Simulation summary

We ran BEEF-vdW on a neutral Ag vacancy (site 2 of 2) in CaAg2TeSe4 [Imma] (32-atom cell) and found that its density of states within about 0.4 eV of the Fermi energy is 0.504 states/eV per atom.
When a neutral Ta-site vacancy (site 2 of 3) in HfTa5C6 [P-3m1, no. 164] (48-atom cell) is calculated with HSE06, the density of states within about 0.4 eV of the Fermi energy is 0.235 states/eV per atom.
When substitutional Ga on the Si site (site 9 of 10) in Sn3GeSi10 [Cm, no. 8] (1 in 50) is calculated with PBEsol, the density of states within about 0.4 eV of the Fermi energy is 0.093 states/eV per atom.
When substitutional Au on the Ni site in Y2PtNiC [P4/mmm, no. 123] (1 in 6) is calculated with LDA, the density of states within about 0.4 eV of the Fermi energy is 0.499 states/eV per atom.
When substitutional Au on the Zn site in Pt9CuZn2 [P4/mmm, no. 123] (12.5% Au) is calculated with vdW-DF2, the density of states within about 0.4 eV of the Fermi energy is 0.794 states/eV per atom.
When HfV3Al2C2 [P3m1] is calculated with HSE06, the density of states within about 0.4 eV of the Fermi energy is 0.376 states/eV per atom.
When substitutional Si on the Bi site in Hf3Zr3ZnBi2 [P31m, no. 157] (1 in 12) is calculated with BEEF-vdW, the density of states within about 0.4 eV of the Fermi energy is 0.662 states/eV per atom.
We ran r2SCAN+SOC on Se substituting for S in PtPS [P213] (1 in 16) and found that its density of states within about 0.4 eV of the Fermi energy is 0.466 states/eV per atom.
We ran SOGGA on Pt substituting for Co in Co2CuAl2 [R-3m] (1 in 14) and found that its density of states within about 0.4 eV of the Fermi energy is 0.977 states/eV per atom, its spin polarisation in the vicinity of the Fermi level is -47.98 %, its M_tot per cell is 14.51 Bohr magnetons and its largest local magnetic moment (spin contribution) is 1.159 Bohr magnetons.
We ran r2SCAN+rVV10 on substitutional Ag on the Au site (next to 6 Au, 6 La and 2 Sr) in SrLa5Au6 [C2/m, no. 12] (1 in 18) and found that its density of states within about 0.4 eV of the Fermi energy is 0.759 states/eV per atom.
When substitutional Bi on the S site (next to 1 Co and 3 Ni) in FeCoNi4S8 [I-4m2, no. 119] (1 in 16) is calculated with PBEsol, the density of states within about 0.4 eV of the Fermi energy is 0.538 states/eV per atom.
We ran SOGGA on Bi substituting for Ti in Ti2GaC MAX phase [P63/mmc] (1 in 16) and found that its density of states within about 0.4 eV of the Fermi energy is 0.393 states/eV per atom.
We ran r²SCAN on substitutional Al on the Co site (6-fold site) in Zr4Co7Ge6 [Im-3m, no. 229] (1 in 14) and found that its density of states within about 0.4 eV of the Fermi energy is 0.625 states/eV per atom.
We ran r2SCAN+SOC on V9Se8 [P1] and found that its density of states within about 0.4 eV of the Fermi energy is 0.609 states/eV per atom.
We ran HSE12s on CV2 [P-3m1, no. 164] and found that its density of states within about 0.4 eV of the Fermi energy is 0.341 states/eV per atom.
When neutral interstitial B in Ba2Pd3AgSb4 [P-4m2, no. 115] (30-atom cell) is calculated with r²SCAN, the density of states within about 0.4 eV of the Fermi energy is 0.354 states/eV per atom.